When HfGe3O8 in Pmmm is calculated with PW91, the effective mass of electrons is 0.23 mₑ.